With ωB97M-V//ωB97X-D3(BJ), we obtain for the gas-phase dissociation Cu(acac)(C2Me2) → Cu(C2Me2) + acac (C2Me2: 2-butyne, acac: acetylacetonato) (remark: not checked against measurements) a bond dissociation energy at 0 K of 4.53 eV.

Calculations on the gas-phase dissociation NbCl5(NCMe) → NbCl5 + MeCN (NCMe: acetonitrile) with r²SCAN-D4//ωB97X-D3(BJ) (remark: not checked against measurements) yield a bond dissociation energy at 0 K of 0.74 eV.

With CCSD(T)//ωB97X-D3(BJ), we obtain for the removal of OH from gaseous MoCl₄(OH) to leave MoCl₄ (remark: not checked against measurements; some of this molecule's thresholds have a large triples correction) a bond dissociation energy at 0 K of 2.57 eV.

With r²SCAN-D4//ωB97X-D3(BJ), we obtain for the gas-phase dissociation MnCp(CO)2(PH3) → Mn(CO)2(PH3) + Cp (remark: not checked against measurements; the double hybrid and the other functionals disagree) a bond dissociation energy at 0 K of 4.70 eV.

With CCSD(T)//ωB97X-D3(BJ), we obtain for the gas-phase dissociation Sc(SiMe3)Cl2 → Sc(SiMe3)Cl + Cl (remark: not checked against measurements) a bond dissociation energy at 0 K of 5.36 eV.

With CCSD(T)//ωB97X-D3(BJ), we obtain for the gas-phase dissociation Sn(iPr)(NMe2) → Sn(NMe2) + iPr (remark: not checked against measurements) a bond dissociation energy at 0 K of 2.15 eV.

With PBE0-D3(BJ)//ωB97X-D3(BJ), we obtain for the gas-phase dissociation Co(CO)(NO)(py) → Co(CO)(py) + NO (py: pyridine) (remark: not checked against measurements) a bond dissociation energy at 0 K of 1.81 eV.

With r²SCAN-D4//ωB97X-D3(BJ), we obtain for the gas-phase dissociation CoCp(CO)(py) → CoCp(py) + CO (py: pyridine) (remark: not checked against measurements; a ground state's spin is unsure) a bond dissociation energy at 0 K of 1.44 eV.